Simulation summary

compound  space group  case  theory  remark  result
B2 PdCu  Pm-3m  -  GGA-PBEsol  not checked against measurements  squared Drude plasma energy 35.9 eV²
free-standing monolayer 1T-PtSe2  -  -  r2SCAN+rVV10 with spin–orbit coupling  -  calculated band gap 1.40 eV
substrate-free ZrO2 film with a thickness of 8 cation layers, cut parallel to the (101) plane of the polar Pca21 crystal  -  polar axis c, with 1 × (O replaced by N on the positive face and O replaced by F on the negative face) per 37 Å² cell  r2SCAN+rVV10  not checked against measurements  average Bader charge on the cations of cation plane 7, counting from the surface with positive polarization charge 2.68 e; average Bader charge on the cations of cation plane 8, counting from the surface with positive polarization charge 2.64 e
ScPdSi  Pnma  r2SCAN structure, axes b < a < c  HSE06 + Boltzmann transport with a constant mean free path  the same calculation in r2SCAN missed its lab check; so anisotropic that a polycrystal's value can lie far from the mean  apparent carrier concentration from the magnitude of the mean Hall coefficient at 295 K 1.80 ×10²² cm⁻³; ratio of Hall mobility to mean free path (in nm) at 295 K 1.80 cm2/V·s
NH2/NH-terminated β-Si3N4(0001) with 6.0 NH2 nm⁻² and 6.0 NH nm⁻²  -  surface N atom (bonded to H and Si, and to Si of the adsorbate; accepting an H bond from N, donating an H bond to N; level with the adsorbate-free surface's top heavy atom) beside the adsorbed product of the step N-H* + SiPh(OMe)3 → N-SiPh(OMe)2* + MeOH, coverage 0.67 per nm²  r2SCAN on r2SCAN+rVV10 geometries  the product may have lower forms  ground-state partial charge on N from Bader analysis -2.01 e; Bader charge of N with the core hole (hole charge included) -1.59 e
loss of one H atom from adsorbed CH3CH2I to the Ir(111) surface, leaving CH2CH2I* and H*  -  -  RPBE//rev-vdW-DF2  not checked against measurements  reaction energy for separately adsorbed reactants and products 0.10 eV
gas-phase reaction e + CF3CH2OH → CF2CH2OH + F⁺ + 2e  -  parent molecule: 2,2,2-trifluoroethanol  ωB97M-V//ωB97X-D3(BJ)  -  reaction threshold energy from thermochemistry at 0 K 22.89 eV
β-Ga2O3  -  Tc incorporated on the Ga sublattice, in its lowest form at each charge  r²SCAN  the supercell may bias an open shell's anisotropy; not checked against measurements  formation energy shift per percent of tensile biaxial (001) strain, q = +1, at E_F = E_V -57 meV/%; linear coefficient of E_f(ε) for uniaxial stress in the [100] direction, ε > 0 in tension, charge state +1, ε_F at the VBM -3 meV/%
Rh3InPbS2  R-3m  r2SCAN structure  HSE  -  G/A (ballistic) across (0001) 0.0694 ×10¹⁵ S/m²; G/A (ballistic) across (10-10) 0.131 ×10¹⁵ S/m²; G/A (ballistic) across (11-20) 0.130 ×10¹⁵ S/m²; G/A (ballistic) across (10-11) 0.127 ×10¹⁵ S/m²
clean (110) surface of tungsten  -  C atom (in C3H9Si; bonded to 3 H and Si, and to W of the surface; one of 2 alike) of the adsorbed product of the step SiMe3(NMe2) → SiMe3* + NMe2*, coverage 0.88 per nm²  r2SCAN+rVV10  the product may have lower forms  shortest C-H bond distance 1.09 Å; d_max(C–H) 1.13 Å; d(C–Si) 1.92 Å; adsorbate–surface C–W bond length 2.64 Å; height z (z = 0 at the top heavy atom of the adsorbate-free surface) 2.7 Å
monoclinic HfO2 (P21/c) alloyed with Ce at 6.25% of the metal sites  -  clamped to the polar phase's (111) plane at -1% biaxial strain, in its own lowest orientation, one quasi-random Hf30Ce2O64 cell  r2SCAN+rVV10  not checked against measurements; the monoclinic phase is strongly distorted  mean strain-clamped static permittivity, electronic plus ionic 26.3; clamped out-of-plane static permittivity, long axis ≈55° and twofold axis ≈55° from the film normal, normal within its acute angle 23.4; ⟨ε_∞⟩ 4.70; smallest principal component of the clamped static dielectric tensor 16.2; intermediate principal static dielectric constant (strain-clamped) 23.1; highest principal component of the static clamped-strain permittivity 39.7
V_O in a-In2O3  -  180-atom sample no. 5  r2SCAN + transition-state theory  a learned potential made the glass; not checked against measurements  Arrhenius activation energy of the defect diffusivity (q = +2, 100–400 °C) 1.13 eV; log10 of the Arrhenius prefactor of the diffusivity in cm²/s for charge +2 between 100 and 400 °C -1.2
additional N atom in a-TaN  -  in one cell, at the highest saddle of the easiest endless path, with nearby atoms Ta 1.96, Ta 2.29, Ta 2.36 Å away, without zero-point energy  r²SCAN  not checked against measurements; exchange with the host's own atoms wasn't searched, and may be easier; for H in metallic glasses such barriers are mostly above the measured ones; a learned potential made the glass  per-atom permeation barrier relative to gaseous N2 0.84 eV
monoclinic (P21/c) ZrO2 with Co on 9.38% of the cation sites and compensating vacancies on 4.69% of the O sites  -  stress-free, one quasi-random Zr29Co3O61 cell  GGA-PBEsol  not checked against measurements  relative energy with respect to the ferroelectric Pca2_1 phase -47.4 meV per formula unit
Si2ON2 (disilicon dinitride oxide)  Cmc21  Be_Si center, in the growth that favours it most, with chemical potentials relative to the elements of -2.09 eV for Be and -1.6 eV for Si  r2SCAN with HSE06 band edges  an unsure finite-size correction; not checked against measurements  energy of formation for net charge -2 with the electron chemical potential at the VBM 8.94 eV; defect formation energy E^f for a mid-gap Fermi level 2.33 eV
CH3O* → CH3* + O* on the Si-terminated C54-TiSi2(111) surface  -  -  harmonic transition-state theory on optB88-vdW//rev-vdW-DF2  the same calculation in rev-vdW-DF2 missed its lab check on barriers  log10(k_1/s⁻¹), forward step, T = 200 °C 0.0; log10(k_1/s⁻¹), forward step, T = 300 °C 2.4; log10(k_1/s⁻¹), forward step, T = 400 °C 4.1
GaN (gallium nitride)  -  Fe_Ga-Si_Ga complex, charge +1, C1 symmetry, local vibrational mode: the 3rd highest of 7  r²SCAN  may lie within the host's longitudinal optical band  ²⁸Si→³⁰Si isotope shift of the harmonic frequency for the defect's Si atom -3.1 cm-1
low-density a-InGaZnO4 (ρ = 5.53 g/cm³)  -  O atom (bonded to 1 In and 2 Ga; 2.67 Å from the defect) at an O vacancy holding two H (charge 0; as two H on metals; the missing O was bonded to 2 In, 1 Ga and 1 Zn; nearest metals Ga at 1.7 Å, Zn at 2.1 Å, In at 2.5 Å, In at 2.8 Å and Ga at 2.9 Å)  LAK on r2SCAN geometries  such values missed their lab check; a learned potential made the glass  nuclear quadrupole coupling constant C_Q of ¹⁷O 5.12 MHz
F on O's site in amorphous In-Ga-Zn oxide (In:Ga:Zn = 3:1:2)  -  at an O site originally bonded to In at 2.10 Å, In at 2.18 Å, In at 2.21 Å, In at 2.27 Å, Fermi level at the conduction band minimum, against ½F2 and ½O2  HSE06 (relaxed in HSE06)  a learned potential made the glass; not checked against measurements; one site in one model; includes a lasting rearrangement of the glass  formation energy in charge state -1 1.39 eV
methylated amorphous SiO2 (a model of SiOCH), with 2.8 Si-CH3 and 1.4 OH per nm²  -  reaction O-H* + SiMe2Cl2 → O-SiMe2Cl* + HCl (SiMe2Cl2 = dichlorodimethylsilane), 1.45 nm² cell, gas at 10 Pa  transition-state theory on ωB97M-V//r2SCAN+rVV10  r2SCAN+rVV10 missed its lab check on sticking probabilities; one patch of a glass that a learned potential made; the slab may have a lower form  log10(net TOF / s⁻¹) at 150 °C, without competing reactions -7.4; log10(net TOF / s⁻¹) at 250 °C, without competing reactions -6.2; log10(net TOF / s⁻¹) at 350 °C, without competing reactions -5.3; log10(net TOF / s⁻¹) at 450 °C, without competing reactions -4.6
anatase-phase TiO2  -  (100) film at +0.5% biaxial strain, space group Imma, the ideal anatase cell's axes  LDA  the same calculation in PBEsol on the r2SCAN+rVV10 structure missed its lab check  a-axis high-frequency permittivity ε_∞ 6.95; relative permittivity at optical frequencies for E ∥ b 6.84; optical dielectric constant along the c axis 6.29
La3Pd5Si  Imma  r2SCAN structure, axes a < c < b  r²SCAN  -  G/A (ballistic) across (001) 0.220 ×10¹⁵ S/m²; G/A (ballistic) across (100) 0.267 ×10¹⁵ S/m²; G/A (ballistic) across (010) 0.228 ×10¹⁵ S/m²; G/A (ballistic) across (110) 0.259 ×10¹⁵ S/m²; G/A (ballistic) across (101) 0.252 ×10¹⁵ S/m²; G/A (ballistic) across (011) 0.227 ×10¹⁵ S/m²
Ru (ruthenium)  Fm-3m  arsenic on a ruthenium site at a coherent twin boundary (CTB) on (111)  r²SCAN  this method missed its lab check; the reference site may not be converged  change in fault energy per 1% of sites, estimated for a dilute random solid solution 18.0 mJ/m²
ZnO (zinc oxide)  -  Va_Zn center, charge +1, spin 3/2, about C3v symmetry, nucleus: Zn with 4 O at 1.94 to 2.01 Å, 2.01 Å from the atom with the most spin, mean of 3 alike  PBEsol on HSE06 geometries  the isotropic part lacks core polarization  isotropic hyperfine coupling constant of ⁶⁷Zn -5.72 MHz; b(⁶⁷Zn) (hyperfine convention A∥ = a + 2b) 0.81 MHz
CoCl2 + SiH4 → CoH(SiH3)Cl2 (gas phase, oxidative addition)  -  -  ωB97X-D3(BJ)  a species has a lower, rearranged form; a species is a high-lying sextet, not what would really form  298 K reaction entropy at 1 bar -87.7 J/(mol K); zero-point energy correction to the reaction enthalpy -8.0 kJ mol⁻¹
an O vacancy holding one H in amorphous In-Ga-Zn oxide (In:Ga:Zn = 5:1:6)  -  charge -1, with H bonded to Zn at 1.87 Å, In at 2.00 Å, and 2.38 Å from the nearest O  r²SCAN  a learned potential made the glass; this method's wavenumbers just missed their lab check  highest-frequency H vibrational mode (harmonic) 1129 cm-1; QTAIM charge of H -0.50 e
reaction 2 RuCl4(g) + 14 SiH3Cl(g) → Ru2Si3(s) + 11 SiCl2(g) + 21 H2(g)  -  -  rev-vdW-DF2  this method missed its lab check, putting depositions too far uphill  reaction energy (electronic) 0.96 eV; thermodynamic driving force as ΔG of reaction at 200 °C, each gas at 1 bar -9.42 eV; thermodynamic driving force as ΔG of reaction at 300 °C, each gas at 1 bar -11.33 eV; thermodynamic driving force as ΔG of reaction at 400 °C, each gas at 1 bar -13.27 eV
reaction of HF2⁻ with GeH(GeH3)2-H (a germanium cluster model) in water that breaks the Ge–H bond  -  no further explicit waters, etchant at 1 mol/L, direct path with no adduct  r2SCAN-D4/SMD//B3LYP-D4  this method missed its lab check; with so few waters the separated reactants lie too high, so the etchant seems too reactive; ωB97M-V's barriers for Ge and SiGe are far above those from measured etch rates  Gibbs free energy barrier at 25 °C (largest rise from the reactants or any preceding minimum) 111.3 kJ mol⁻¹; log10 k (Eyring, per bond, k in s⁻¹, 25 °C, 1 M etchant) -6.7
anatase-type TiO2 with Ti-site co-doping by 2 In and 1 W per 8 formula units  -  lowest arrangement found, stress-free, space group P1, the ideal anatase cell's axes a ≤ b  LDA  not checked against measurements; includes local shifts around the defects  polar displacement parallel to a averaged over titanium sites 0.020 Å; average Ti polar off-centering along b 0.017 Å; mean polar off-centring of titanium along the c axis 0.014 Å
the gas-phase dissociation Mo(cod)(CO)4 → Mo(cod)(CO)3 + CO  -  cod: 1,5-cyclooctadiene  r2SCAN-D4//ωB97X-D3(BJ)  not checked against measurements  bond dissociation energy (BDE) at 0 K 1.61 eV
transgranular (lattice) diffusion of Bi in fcc Cu  -  -  GGA-PBEsol  the same calculation in r2SCAN missed its lab check  substitutional Bi energy relative to the most stable Bi site there 0.00 eV; relative energy of the substitutional Bi–vacancy pair on Cu sites, referenced to the most stable Bi state there 0.64 eV
Al,F-codoped monoclinic Hf0.5Zr0.5O2 (P21/c) with Al on 12.5% of cation sites and F on 6.25% of anion sites  -  stress-free, one quasi-random Hf14Zr14Al4O60F4 cell  HSE  not checked against measurements  short lattice constant of the pseudocubic cell 5.091 Å; middle pseudocubic lattice parameter 5.105 Å; longest pseudocubic lattice constant 5.342 Å